Computed values

Experimentally, ZrO2 (Fm-3m) has a = 5.124 Å (cubic) and a density of 5.89 g/cm³ (cubic, single crystal). We ran r²SCAN on fluorite zirconium(IV) oxide and found that its cell parameter a is 5.092 Å, its theoretical density is 6.199 g cm⁻³, its nearest-neighbor distance averaged over all atoms is 2.205 Å and its minimum pair distance r$_{min}$ around Zr sites is 2.205 Å.
When YScGa4Al2N8 [I-4m2] is calculated with GGA-PBE, the cell parameter a is 6.619 Å, the lattice constant c is 9.206 Å, the theoretical density is 4.765 g cm⁻³ and the nearest-neighbor distance averaged over all atoms is 1.968 Å.
We ran GGA-PBEsol on ordered Ga$_{1.5}$Al$_{0.5}$O$_{3}$ [Cm, No. 8] (-1.5% equibiaxial strain in (010)) and found that its cell parameter a is 11.97 Å, its unit-cell parameter b is 3.033 Å, its lattice constant c is 5.688 Å, its theoretical density is 5.506 g cm⁻³, its nearest-neighbor distance averaged over all atoms is 1.843 Å and its minimum first-shell distance around O is 1.817 Å.
We ran r²SCAN on Hf$_{2}$TiGeO$_{8}$ [P2, No. 3] and found that its cell parameter a is 5.428 Å, its unit-cell parameter b is 5.445 Å, its lattice constant c is 5.691 Å, its theoretical density is 6.774 g cm⁻³, its nearest-neighbor distance averaged over all atoms is 1.928 Å and its lattice parameter β (conventional cell) is 118.1 deg.
When GeSi$_{2}$O$_{6}$ [C222, No. 21] is calculated with GGA-PBEsol, the cell parameter a is 5.172 Å, the unit-cell parameter b is 9.084 Å, the lattice constant c is 5.695 Å, the theoretical density is 2.790 g cm⁻³ and the nearest-neighbor distance averaged over all atoms is 1.640 Å.
We ran LDA on a freestanding sheet of BiNbSe$_{4}$ (+0.75% in-plane uniaxial strain perpendicular to the shortest lattice vector) and found that its cell parameter a is 3.669 Å, its unit-cell parameter b is 6.907 Å, its nearest-neighbor distance averaged over all atoms is 2.612 Å, its out-of-plane distance between the outermost atoms is 3.187 Å, its minimum first-shell distance around Bi is 2.838 Å and its maximum first-shell Bi–neighbour separation r$_{max}$ is 2.847 Å.
When Mn3CuAu2Sn2 [Amm2] is calculated with GGA-PBE, the cell parameter a is 4.503 Å, the unit-cell parameter b is 5.860 Å, the lattice constant c is 10.29 Å, the theoretical density is 10.52 g cm⁻³, the nearest-neighbor distance averaged over all atoms is 2.791 Å and the minimum first-shell distance around Au is 2.803 Å.
Experiment gives SiC (phase not stated) a density of 3.21 g/cm³ (pore-free). We ran GGA-PBEsol on SiC [P3m1] and found that its cell parameter a is 3.080 Å, its lattice constant c is 12.60 Å, its theoretical density is 3.216 g cm⁻³, its nearest-neighbor distance averaged over all atoms is 1.886 Å, its minimum first-shell distance around Si is 1.885 Å and its maximum first-shell Si–neighbour separation r$_{max}$ is 1.895 Å.